DFT results

| Crystal | System | Theory | Result |
|---|---|---|---|
| neutral complex [Ni(C6H6O7)(H2O)3] in water | octahedral, triplet, ligand bound by 1 alcohol OH and 2 carboxyl O, protonated at carboxyl O and coordinated alcohol O; ligand, in any protonation state: citrate | ωB97M-V/SMD//B3LYP-D4 with no outer waters | Wiberg bond index between Ni and the carboxyl O of the ligand 0.20; Wiberg bond order from Ni to the ligand's alcohol OH 0.15; WBI(Ni–OH₂) 0.15 |
| neutral complex [Ni(C2O4)(H2O)4] in water | octahedral, triplet, ligand bound by 2 carboxyl O; ligand, in any protonation state: oxalate | ωB97M-V/SMD//B3LYP-D4 with no outer waters | Wiberg bond index between Ni and the carboxyl O of the ligand 0.20; WBI(Ni–OH₂) 0.15 |